Compound, Case, Method, Remark, Result
p(2×2) asymmetric-dimer reconstruction of clean Si(100), "Cl atom (bonded to Si; one of 2 alike) of intact adsorbed SiCl2, adsorbed at a surface density of 0.85 × 10¹⁴ per cm²", HSE06 ΔSCF on r2SCAN+rVV10 geometries, "not checked against measurements; at best metastable, as a reacted form is lower", core-level Cl 2p3/2 binding-energy shift (relative to Cl bonded to Si in gaseous SiCl2) -1.72 eV
clean (110) surface of RuAl, "Cl atom (bonded to Al and 2 Ru of the surface) of reacted HfCl4 (split into Cl3Hf (on Al and Ru) and Cl (on Al and Ru)), adsorbed at a surface density of 1.00 × 10¹⁴ per cm²", PBEsol ΔSCF on r2SCAN+rVV10 geometries, not checked against measurements; other products may be lower, "core-level Cl 2p3/2 binding-energy shift (relative to Cl bonded to Hf in gaseous HfCl4, after adding the adsorbate-free surface's work function) -2.39 eV"